DFT results

compound	symmetry	theory	remark	bulk modulus divided by modulus of rigidity	longitudinal wave speed cL [km s⁻¹]	vt [km s⁻¹]	mean sound velocity vm [km s⁻¹]	Debye temperature [K]	κph,min [W/m·K]
Cr8Mo	I4/mmm, No. 139	r²SCAN	metallic, and in good metals electrons carry most of the heat	1.00	6.19	4.05	4.44	559	1.4
tantalum(V) nitride	Cmcm, No. 63	r²SCAN	-	2.39	6.38	3.31	3.70	471	1.3
Al2Rh	Fd-3m, No. 227	r²SCAN	metallic, and in good metals electrons carry most of the heat	2.13	6.28	3.38	3.77	456	1.2
Ta2WGa2	P4/mbm	r²SCAN	metallic, and in good metals electrons carry most of the heat	1.94	5.05	2.79	3.11	368	0.94